Al(CH3)3* fragmentation step giving Al(CH3)2* + CH3* on a RhAl(110) slab with an Al/Rh mixed termination by harmonic transition-state theory on optB88-vdW//rev-vdW-DF2 (remark: the same calculation in rev-vdW-DF2 missed its lab check on barriers) => log10 of the forward rate constant in s⁻¹ (200 °C) 12.8, log10 of the forward rate constant in s⁻¹ (300 °C) 12.8, log10 of the forward rate constant in s⁻¹ (400 °C) 12.8, log10 of the backward rate constant in s⁻¹ (300 °C, per site at unit coverages) 12.7, log10 of the reaction probability per collision from the gas (300 °C) 0.0
dissociation step *Al(C2H5)Cl → *AlCl + *C2H5 on the Al-terminated (001) facet of theta-phase CuAl2 by harmonic transition-state theory on r²SCAN+rVV10//rev-vdW-DF2 (remark: the same calculation in rev-vdW-DF2 missed its lab check on barriers) => log10 of the forward rate constant in s⁻¹ (200 °C) 6.3, log10 of the forward rate constant in s⁻¹ (300 °C) 7.4, log10 of the forward rate constant in s⁻¹ (400 °C) 8.2, log10 of the backward rate constant in s⁻¹ (300 °C, per site at unit coverages) 10.5
MoO(NH)Cl* → MoONCl* + H* on the Mo/N-terminated β-Mo2N(001) surface by harmonic transition-state theory on optB88-vdW//rev-vdW-DF2 (remark: the same calculation in rev-vdW-DF2 missed its lab check on barriers) => log10 of the forward rate constant in s⁻¹ (200 °C) 3.9, log10 of the forward rate constant in s⁻¹ (300 °C) 5.5, log10 of the forward rate constant in s⁻¹ (400 °C) 6.7, log10 of the backward rate constant in s⁻¹ (300 °C, per site at unit coverages) 2.1
TiCl4* + AlI2* → AlClI2* + TiCl3* step on the (110) surface of Al3Ti with Al termination by harmonic transition-state theory on r²SCAN+rVV10//rev-vdW-DF2 (remark: the same calculation in rev-vdW-DF2 missed its lab check on barriers; the saddle has no imaginary mode on a rigid slab; the program warned about an electronic state) => log10 of the forward rate constant in s⁻¹ (200 °C, per site at unit coverages) 8.7, log10 of the forward rate constant in s⁻¹ (300 °C, per site at unit coverages) 9.5, log10 of the forward rate constant in s⁻¹ (400 °C, per site at unit coverages) 10.0
cyclo[C(CCH3)CCHCHCH](a) → cyclo[C(CCH2)CCHCHCH](a) + H(a) step on a NiSi2(111) slab with Si termination by harmonic transition-state theory on RPBE//rev-vdW-DF2 => log10 of the forward rate constant in s⁻¹ (200 °C) 0.4, log10 of the forward rate constant in s⁻¹ (300 °C) 2.5, log10 of the forward rate constant in s⁻¹ (400 °C) 4.0, log10 of the backward rate constant in s⁻¹ (300 °C, per site at unit coverages) 6.5
splitting of molecularly adsorbed O2 into 2 O adatoms on the Si-terminated IrSi(011) facet (axes ordered b < a < c) by harmonic transition-state theory on rev-vdW-DF2 (remark: this method missed its lab check on barriers; it probably has a faster way to split) => log10 of the forward rate constant in s⁻¹ (200 °C) 13.0, log10 of the forward rate constant in s⁻¹ (300 °C) 13.0, log10 of the forward rate constant in s⁻¹ (400 °C) 13.1, log10 of the backward rate constant in s⁻¹ (300 °C, per site at unit coverages) -6.7, log10 of the reaction probability per collision from the gas (300 °C) 0.0
the reaction RuHF4* + H* → RuF4* + H2* on Ru(0001) by harmonic transition-state theory on optB88-vdW//rev-vdW-DF2 (remark: the same calculation in rev-vdW-DF2 missed its lab check on barriers; a much lower path may exist; DFT didn't follow the whole path) => log10 of the forward rate constant in s⁻¹ (200 °C, per site at unit coverages) -0.3, log10 of the forward rate constant in s⁻¹ (300 °C, per site at unit coverages) 2.1, log10 of the forward rate constant in s⁻¹ (400 °C, per site at unit coverages) 3.7, log10 of the backward rate constant in s⁻¹ (300 °C, per site at unit coverages) 3.1
the reaction CH3NH* → CH3* + NH* on Si-terminated MnP-type RhSi(011) (axes b < a < c) by harmonic transition-state theory on optB88-vdW//rev-vdW-DF2 (remark: the same calculation in rev-vdW-DF2 missed its lab check on barriers) => log10 of the forward rate constant in s⁻¹ (200 °C) -16.1, log10 of the forward rate constant in s⁻¹ (300 °C) -11.1, log10 of the forward rate constant in s⁻¹ (400 °C) -7.6, log10 of the backward rate constant in s⁻¹ (300 °C, per site at unit coverages) -7.3
the reaction H2O* + F* → HF* + OH* on Mo(321) by harmonic transition-state theory on RPBE//rev-vdW-DF2 => log10 of the forward rate constant in s⁻¹ (200 °C, per site at unit coverages) 6.0, log10 of the forward rate constant in s⁻¹ (300 °C, per site at unit coverages) 7.1, log10 of the forward rate constant in s⁻¹ (400 °C, per site at unit coverages) 7.8, log10 of the backward rate constant in s⁻¹ (300 °C, per site at unit coverages) 10.2
the reaction cyclo[CH2CH2CHCHCH]* → CpH* + H* on Al/Co-terminated CoAl(110) by harmonic transition-state theory on r²SCAN+rVV10//rev-vdW-DF2 (remark: the same calculation in rev-vdW-DF2 missed its lab check on barriers; the slab's lower magnetic state isn't used) => log10 of the forward rate constant in s⁻¹ (200 °C) 10.8, log10 of the forward rate constant in s⁻¹ (300 °C) 11.0, log10 of the forward rate constant in s⁻¹ (400 °C) 11.2, log10 of the backward rate constant in s⁻¹ (300 °C, per site at unit coverages) 2.3
Al(CH2CHCH2)(C2H5)2* fragmentation step giving Al(CH2CHCH2)(C2H5)* + C2H5* on a NiAl(110) slab with an Al/Ni mixed termination by harmonic transition-state theory on rev-vdW-DF2 (remark: this method missed its lab check on barriers) => log10 of the forward rate constant in s⁻¹ (200 °C) 8.1, log10 of the forward rate constant in s⁻¹ (300 °C) 8.8, log10 of the forward rate constant in s⁻¹ (400 °C) 9.3, log10 of the backward rate constant in s⁻¹ (300 °C, per site at unit coverages) 8.8, log10 of the reaction probability per collision from the gas (300 °C) 0.0
CHCHC* → CHC* + CH* step on the Si-terminated PtSi(011) surface, indexed with b < a < c by harmonic transition-state theory on optB88-vdW//rev-vdW-DF2 (remark: the same calculation in rev-vdW-DF2 missed its lab check on barriers) => log10 of the forward rate constant in s⁻¹ (200 °C) -6.5, log10 of the forward rate constant in s⁻¹ (300 °C) -2.8, log10 of the forward rate constant in s⁻¹ (400 °C) -0.2
CH2CH* dissociation to CH2C* + H* over ε-TaN(10-11) with N termination by harmonic transition-state theory on r²SCAN+rVV10//rev-vdW-DF2 (remark: the same calculation in rev-vdW-DF2 missed its lab check on barriers) => log10 of the forward rate constant in s⁻¹ (200 °C) 2.8, log10 of the forward rate constant in s⁻¹ (300 °C) 4.7, log10 of the forward rate constant in s⁻¹ (400 °C) 6.1, log10 of the backward rate constant in s⁻¹ (300 °C, per site at unit coverages) 1.5
CH3CN* → CH3C* + N* on Ir(111) by harmonic transition-state theory on r²SCAN+rVV10//rev-vdW-DF2 (remark: the same calculation in rev-vdW-DF2 missed its lab check on barriers) => log10 of the forward rate constant in s⁻¹ (200 °C) 4.1, log10 of the forward rate constant in s⁻¹ (300 °C) 5.7, log10 of the forward rate constant in s⁻¹ (400 °C) 6.9, log10 of the backward rate constant in s⁻¹ (300 °C, per site at unit coverages) -3.0, log10 of the reaction probability per collision from the gas (300 °C) 0.0
SiFN(CH3)2* fragmentation step giving N(CH3)2* + SiF* on a NiSi(111) slab with an Ni/Si mixed termination by harmonic transition-state theory on rev-vdW-DF2 (remark: this method missed its lab check on barriers; the surface itself rearranges) => log10 of the forward rate constant in s⁻¹ (200 °C) 7.3, log10 of the forward rate constant in s⁻¹ (300 °C) 8.4, log10 of the forward rate constant in s⁻¹ (400 °C) 9.1
Al(CH3CH(CH2)CH3)Cl2(ad) dissociation to AlCl2(ad) + CH3CH(CH2)CH3(ad) over RuAl(100) (Al termination) by harmonic transition-state theory on RPBE//rev-vdW-DF2 => log10 of the forward rate constant in s⁻¹ (200 °C) 1.9, log10 of the forward rate constant in s⁻¹ (300 °C) 3.9, log10 of the forward rate constant in s⁻¹ (400 °C) 5.3, log10 of the backward rate constant in s⁻¹ (300 °C, per site at unit coverages) 7.5, log10 of the reaction probability per collision from the gas (300 °C) -4.5
reaction Ti(N(CH3)2)(NH3)* → Ti(N(CH3)2)(NH2)* + H* on N/Ti-terminated TiN(100) by harmonic transition-state theory on optB88-vdW//rev-vdW-DF2 (remark: the same calculation in rev-vdW-DF2 missed its lab check on barriers; the barrier may be too low, as DFT didn't follow the whole path) => log10 of the forward rate constant in s⁻¹ (200 °C) 10.0, log10 of the forward rate constant in s⁻¹ (300 °C) 10.5, log10 of the forward rate constant in s⁻¹ (400 °C) 10.9, log10 of the backward rate constant in s⁻¹ (300 °C, per site at unit coverages) 2.2
the reaction CH3C(CH2)NCH* → CH3C(CH)NCH* + H* on Si-terminated CoSi2(111) by harmonic transition-state theory on rev-vdW-DF2 (remark: this method missed its lab check on barriers) => log10 of the forward rate constant in s⁻¹ (200 °C) 10.0, log10 of the forward rate constant in s⁻¹ (300 °C) 10.4, log10 of the forward rate constant in s⁻¹ (400 °C) 10.8, log10 of the backward rate constant in s⁻¹ (300 °C, per site at unit coverages) 8.3
surface reaction Al(CH3CH(CH2)CH3)F2(ads) → Al(CH3CH(CH2)CH3)F(ads) + F(ads) on IrAl(110) with Al/Ir termination by harmonic transition-state theory on optB88-vdW//rev-vdW-DF2 (remark: the same calculation in rev-vdW-DF2 missed its lab check on barriers) => log10 of the forward rate constant in s⁻¹ (200 °C) 5.0, log10 of the forward rate constant in s⁻¹ (300 °C) 6.4, log10 of the forward rate constant in s⁻¹ (400 °C) 7.5, log10 of the backward rate constant in s⁻¹ (300 °C, per site at unit coverages) 11.8, log10 of the reaction probability per collision from the gas (300 °C) 0.0
CH3CH2CH2* → CH3CH2CH* + H* on Rh(211) by harmonic transition-state theory on optB88-vdW//rev-vdW-DF2 (remark: the same calculation in rev-vdW-DF2 missed its lab check on barriers) => log10 of the forward rate constant in s⁻¹ (200 °C) 10.3, log10 of the forward rate constant in s⁻¹ (300 °C) 10.8, log10 of the forward rate constant in s⁻¹ (400 °C) 11.1, log10 of the backward rate constant in s⁻¹ (300 °C, per site at unit coverages) 8.1
reaction MoHCp2* → MoH(Cp)* + (Cp)* on Si-terminated tetragonal MoSi2(112) by harmonic transition-state theory on optB88-vdW//rev-vdW-DF2 (remark: the same calculation in rev-vdW-DF2 missed its lab check on barriers) => log10 of the forward rate constant in s⁻¹ (200 °C) 2.6, log10 of the forward rate constant in s⁻¹ (300 °C) 4.4, log10 of the forward rate constant in s⁻¹ (400 °C) 5.7
the reaction Ta(CH3)3Cl* + AlH(CH3)2Cl* → TaH(CH3)3Cl* + Al(CH3)2Cl* on Al-terminated Al3Ta(110) by harmonic transition-state theory on RPBE//rev-vdW-DF2 => log10 of the forward rate constant in s⁻¹ (200 °C, per site at unit coverages) -2.9, log10 of the forward rate constant in s⁻¹ (300 °C, per site at unit coverages) -0.4, log10 of the forward rate constant in s⁻¹ (400 °C, per site at unit coverages) 1.3, log10 of the backward rate constant in s⁻¹ (300 °C, per site at unit coverages) 2.8
the reaction SiBrCH3* → SiCH3* + Br* on Si-terminated TiSi(210) (axes b < c < a) by harmonic transition-state theory on optB88-vdW//rev-vdW-DF2 (remark: the same calculation in rev-vdW-DF2 missed its lab check on barriers) => log10 of the forward rate constant in s⁻¹ (200 °C) 10.5, log10 of the forward rate constant in s⁻¹ (300 °C) 10.8, log10 of the forward rate constant in s⁻¹ (400 °C) 11.0, log10 of the backward rate constant in s⁻¹ (300 °C, per site at unit coverages) 12.1
the reaction SiClI* → SiI* + Cl* on Si-terminated ZrSi2(021) (axes c < a < b) by harmonic transition-state theory on RPBE//rev-vdW-DF2 (remark: the saddle is mainly another motion than the bond's breaking) => log10 of the forward rate constant in s⁻¹ (200 °C) 9.4, log10 of the forward rate constant in s⁻¹ (300 °C) 9.9, log10 of the forward rate constant in s⁻¹ (400 °C) 10.2, log10 of the backward rate constant in s⁻¹ (300 °C, per site at unit coverages) 2.8
the reaction CH3C(CH3)NH* → CH3C(CH3)N* + H* on Si-terminated Mo3Si(110) by harmonic transition-state theory on rev-vdW-DF2 (remark: this method missed its lab check on barriers) => log10 of the forward rate constant in s⁻¹ (200 °C) 4.3, log10 of the forward rate constant in s⁻¹ (300 °C) 6.2, log10 of the forward rate constant in s⁻¹ (400 °C) 7.6, log10 of the backward rate constant in s⁻¹ (300 °C, per site at unit coverages) 3.7, log10 of the reaction probability per collision from the gas (300 °C) -0.9
elementary step CH3CH2C* → CH3CHC* + H* on the Ru/Si-terminated (110) surface of RuSi in the CsCl structure type by harmonic transition-state theory on rev-vdW-DF2 (remark: this method missed its lab check on barriers) => log10 of the forward rate constant in s⁻¹ (200 °C) 9.9, log10 of the forward rate constant in s⁻¹ (300 °C) 10.4, log10 of the forward rate constant in s⁻¹ (400 °C) 10.8, log10 of the backward rate constant in s⁻¹ (300 °C, per site at unit coverages) 9.4
SiF2I* → SiFI* + F* on Co/Si-terminated CoSi(100) by harmonic transition-state theory on optB88-vdW//rev-vdW-DF2 (remark: the same calculation in rev-vdW-DF2 missed its lab check on barriers; no saddle was found on the path) => log10 of the forward rate constant in s⁻¹ (200 °C) 6.8, log10 of the forward rate constant in s⁻¹ (300 °C) 7.9, log10 of the forward rate constant in s⁻¹ (400 °C) 8.8, log10 of the backward rate constant in s⁻¹ (300 °C, per site at unit coverages) 13.1